At the PBEsol + a Boltzmann-Landauer line model level, a polycrystalline hcp Ru interconnect line with a 0.5 nm nonconducting liner (2:1 depth:width trench, 295 K, diffuse surface scattering, grain length = wire width) (remark: not checked against measurements; some of the line model's inputs missed their lab checks; the grain boundaries' resistance may not be converged) shows a line resistance per unit length at 8 nm trench width of 1960 Ω/μm, a line resistance per unit length at 10 nm trench width of 1020 Ω/μm, a line resistance per unit length at 15 nm trench width of 330 Ω/μm, a line resistance per unit length at 20 nm trench width of 154 Ω/μm and a line resistance per unit length at 50 nm trench width of 16.7 Ω/μm. At the PBEsol + a Boltzmann-Landauer line model level, a polycrystalline Au (fcc) line with a 1 nm nonconducting liner (trench twice as deep as wide, 295 K, diffuse walls, grain length three times the conductor's width) (remark: not checked against measurements; some of the line model's inputs missed their lab checks; the grain boundaries' resistance may not be converged; the grain boundaries' resistance may depend on the cell) shows a line resistance per unit length at 12 nm trench width of 389 Ω/μm. According to PBEsol + spin-orbit coupling + a Boltzmann-Landauer line model, a polycrystalline Ir (fcc) line with a 1 nm nonconducting liner (trench twice as deep as wide, 295 K, diffuse walls, grain length a third of the conductor's width) (remark: not checked against measurements; some of the line model's inputs missed their lab checks) has a line resistance per unit length at 12 nm trench width of 1150 Ω/μm. At the PBEsol + a Boltzmann-Landauer line model level, a polycrystalline C11b WSi2 interconnect line with no liner (2:1 depth:width trench, 295 K, diffuse surface scattering, grain length = wire width) (remark: not checked against measurements; some of the line model's inputs missed their lab checks; the grain boundaries' resistance may depend on the cell; the grain boundaries' resistance may not be converged; another form of a grain boundary would change it) shows a line resistance per unit length at 8 nm trench width of 21000 Ω/μm, a line resistance per unit length at 10 nm trench width of 10800 Ω/μm, a line resistance per unit length at 15 nm trench width of 3300 Ω/μm, a line resistance per unit length at 20 nm trench width of 1430 Ω/μm and a line resistance per unit length at 50 nm trench width of 104 Ω/μm. At the PBEsol + a Boltzmann-Landauer line model level, a polycrystalline fcc Al interconnect line with a 0.5 nm nonconducting liner (trench twice as deep as wide, 295 K, diffuse walls, grains as long as the conductor is wide) (remark: not checked against measurements; some of the line model's inputs missed their lab checks) shows a line resistance per unit length at 8 nm trench width of 1130 Ω/μm, a line resistance per unit length at 10 nm trench width of 573 Ω/μm, a line resistance per unit length at 15 nm trench width of 177 Ω/μm, a line resistance per unit length at 20 nm trench width of 79.9 Ω/μm and a line resistance per unit length at 50 nm trench width of 7.64 Ω/μm.